| Crystal | System | Method | Remark | Bulk-based EA of the positively polarized surface [eV] | E_vac − E_CBM(bulk) at the negative polar face [eV] |
|---|---|---|---|---|---|
| a free-standing (011) film of 12 cation layers cut from polar orthorhombic (Pca21) HfO2 | polar axis c, with 1 × (F⁻ added on the positive face and O replaced by F on the negative face) per 37 Å² cell | r²SCAN+rVV10 | not checked against measurements; the k-mesh can miss a band edge | 3.81 | 1.55 |
| unsupported 8-cation-layer (101) slab cleaved from ferroelectric o-ZrO2 (Pca21) | polarization along c, NH3 adsorbed on both sides, 3 per side per 37 Å² surface cell | one-shot HSE06 on r²SCAN+rVV10 orbitals and geometries | not checked against measurements; it may have no barrier to the lower form; sensitive to the arrangement of H; only metastable; the k-mesh can miss a band edge | -0.67 | 1.20 |